DFT results

1. Sr4Mg4Ga3Sn in Pm: LDA average volume per atom 26 Å³ per atom
2. PtPdTe4 in C2/m, (1 1 0) facet, 7.9 Å thick: HISS theoretical energy band gap 0.0 eV
3. Ru2B3 in P63/mmc, N substituting for B (6-fold site), 1 in 24: r2SCAN density of states N(E) averaged over approximately E_F ± 0.4 eV 0.267 states/eV per atom
4. Sc5Ag4Zn in P4/mmm, (1 0 1) facet, 9.9 Å thick: HSE06 theoretical energy band gap 0.0 eV